Calculated properties

At the r2SCAN level, 2H delafossite AgAlO2 (uniaxial ε_[1-100] = +2.25%, ε⊥ = 0) shows an elastic strain energy of 4.974 meV per atom and a longitudinal stress in uniaxial tension (+) or compression (−) of 6.652 GPa.

According to BLYP+U, MgHg2Zn3Te6 (space group P3m1) (-2.4% uniaxial strain along [0001]) has an elastic strain energy of 3.638 meV per atom and a longitudinal stress in uniaxial tension (+) or compression (−) of -1.388 GPa.

According to EDIP (force field), 3C-SiC (space group F-43m) (+0.5% biaxial strain in the (111) plane) has an elastic strain energy of 0.819 meV per atom and an average in-plane normal stress (+ tensile, − compressive) of 2.515 GPa.

At the PET-OMat-S (machine-learned potential) level, MgHg3SeTe3 (space group R3m) (-1.6% biaxial strain in the (0001) plane) shows an elastic strain energy of 3.931 meV per atom and an average in-plane normal stress (+ tensile, − compressive) of -1.131 GPa.

At the LDA level, epsilon-InSe (-3% strain applied along the [0001] axis) shows an elastic strain energy of 3.085 meV per atom and a longitudinal stress in uniaxial tension (+) or compression (−) of -1.102 GPa.

At the MACE-MPA-0 (machine-learned potential) level, C54 Si2Ti (space group Fddd) ((010) plane strained biaxially by -1%) shows an elastic strain energy of 3.521 meV per atom and an average in-plane normal stress (+ tensile, − compressive) of -4.127 GPa.

At the r2SCAN+rVV10 level, 1T-HfS2 (space group P-3m1) ((0001) plane strained biaxially by -0.75%) shows an elastic strain energy of 1.549 meV per atom and an average in-plane normal stress (+ tensile, − compressive) of -1.396 GPa.

According to r2SCAN, tetragonal Au4Si (space group I-42m) (-4.5% strain applied along the [110] axis) (remark: doubtful) has an elastic strain energy of 4.943 meV per atom.

At the PET-OMat-S (machine-learned potential) level, Cu2SiS3 (space group Cmc21) (+2.25% biaxial strain in the (010) plane) shows an elastic strain energy of 7.759 meV per atom and an average in-plane normal stress (+ tensile, − compressive) of 3.060 GPa.

At the Tersoff (force field) level, tetragonal ordered Si0.5Ge0.5 (space group P-4m2) (+3% strain applied along the [100] axis) shows an elastic strain energy of 8.493 meV per atom and a longitudinal stress in uniaxial tension (+) or compression (−) of 4.276 GPa.

According to r2SCAN, orthorhombic Ba2O3Sr (space group Immm) (-3% strain applied along the [010] axis) has an elastic strain energy of 7.331 meV per atom and a longitudinal stress in uniaxial tension (+) or compression (−) of -4.114 GPa.

According to PBEsol, chalcopyrite CdSb2Sn (ε_biax = +2.4% in the (100) plane, all other strains zero) has an elastic strain energy of 10.85 meV per atom and an average in-plane normal stress (+ tensile, − compressive) of 2.001 GPa.

According to r2SCAN, β-O7Si2Y2 ((100) plane strained biaxially by -0.75%) has an elastic strain energy of 0.912 meV per atom and an average in-plane normal stress (+ tensile, − compressive) of -1.498 GPa.

According to r2SCAN-L, orthorhombic ordered Al0.5Ga0.5Sb0.25As0.75 (space group Pmm2) (ε_biax = +1.5% in the (001) plane, all other strains zero) has an elastic strain energy of 5.052 meV per atom and an average in-plane normal stress (+ tensile, − compressive) of 2.125 GPa.

At the LDA level, tetragonal ordered MgS0.8Te0.2 (space group I-4m2) ((001) plane strained biaxially by +1.5%) shows an elastic strain energy of 1.007 meV per atom and an average in-plane normal stress (+ tensile, − compressive) of 0.420 GPa.

At the PET-OMAD-S (machine-learned potential) level, orthorhombic ordered Ta1.5Nb0.5Rh2In (space group Amm2) ((010) plane strained biaxially by -0.8%) shows an elastic strain energy of 1.669 meV per atom and an average in-plane normal stress (+ tensile, − compressive) of -2.073 GPa.

According to BEEF-vdW, rhombohedral C7Si4Ti3 (space group R3m) ((10-10) plane strained biaxially by +2%) has an elastic strain energy of 11.30 meV per atom and an average in-plane normal stress (+ tensile, − compressive) of 7.650 GPa.

According to LDA, rhombohedral MgPb3Se2Te2 (space group R3m) ((10-10) plane strained biaxially by +1%) has an elastic strain energy of 1.404 meV per atom and an average in-plane normal stress (+ tensile, − compressive) of 0.812 GPa.

At the PBEsol+D3 level, trigonal Br6PbRbTl (space group P312) ((11-20) plane strained biaxially by +0.75%) (remark: doubtful: it relaxed to a cell whose proportions differ from the given one's by over 8%) shows an elastic strain energy of 0.034 meV per atom and an average in-plane normal stress (+ tensile, − compressive) of 0.023 GPa.

According to r2SCAN, orthorhombic LaSe2 (space group Immm) ((010) plane strained biaxially by +2.25%) has an elastic strain energy of 7.660 meV per atom and an average in-plane normal stress (+ tensile, − compressive) of 1.770 GPa.

At the r2SCAN level, tetragonal CdGeSe4Zn (space group I-4) (-1.2% strain applied along the [100] axis) shows an elastic strain energy of 0.336 meV per atom and a longitudinal stress in uniaxial tension (+) or compression (−) of -0.341 GPa.

At the r2SCAN level, trigonal IrLiTe2 (space group P-3m1) (shear strain of +6.75% between the [11-20] and [1-100] directions) shows an elastic strain energy of 16.72 meV per atom and a shear component of the stress tensor of 3.590 GPa.

According to PBEsol+D3(BJ), cubic AgSbSn (space group F-43m) (uniaxial ε_[001] = +2.25%, ε⊥ = 0) has an elastic strain energy of 3.455 meV per atom and a longitudinal stress in uniaxial tension (+) or compression (−) of 2.104 GPa.

According to r2SCAN+D3(BJ), Rb2SrCd2S4 (space group C2/m) (-2% biaxial strain in the (001) plane) has an elastic strain energy of 5.093 meV per atom and an average in-plane normal stress (+ tensile, − compressive) of -1.489 GPa.

According to PBEsol, tetragonal AgAu2In2Sn (space group P-4m2) ((001) plane strained biaxially by -2.25%) (remark: doubtful) has an elastic strain energy of 3.010 meV per atom.

According to MACE-MPA-0 (machine-learned potential), tetragonal BaFNaS (space group P4/nmm) (+1.2% strain applied along the [001] axis) has an elastic strain energy of 0.497 meV per atom and a longitudinal stress in uniaxial tension (+) or compression (−) of 0.580 GPa.

According to PET-OMAD-S (machine-learned potential), FeNi3Al4 (space group P4/mmm) (-1.2% biaxial strain in the (100) plane) has an elastic strain energy of 1.575 meV per atom and an average in-plane normal stress (+ tensile, − compressive) of -1.836 GPa.

According to PBEsol, monoclinic AuCuRb2Se2 (space group C2/m) (uniaxial ε_[100] = +2%, ε⊥ = 0) has an elastic strain energy of 1.341 meV per atom and a longitudinal stress in uniaxial tension (+) or compression (−) of 0.615 GPa.

According to SevenNet-0 (machine-learned potential), trigonal CsF6KPb (space group P3m1) ((0001) plane strained biaxially by -1%) has an elastic strain energy of 0.459 meV per atom and an average in-plane normal stress (+ tensile, − compressive) of -0.377 GPa.

According to r2SCAN+D3(BJ), monoclinic HfSe3 (space group P2_1/m) (-0.75% strain applied along the [010] axis) has an elastic strain energy of 0.613 meV per atom and a longitudinal stress in uniaxial tension (+) or compression (−) of -1.066 GPa.

At the PBEsol level, pyrite-type O2Pb (shear strain of +4.5% between the [110] and [001] directions) shows an elastic strain energy of 5.541 meV per atom and a shear component of the stress tensor of 3.043 GPa.

According to MACE-MPA-0 (machine-learned potential), CsK4CuO2Se (space group P4/mmm) (-0.75% uniaxial strain along [001]) has an elastic strain energy of 0.278 meV per atom and a longitudinal stress in uniaxial tension (+) or compression (−) of -0.409 GPa.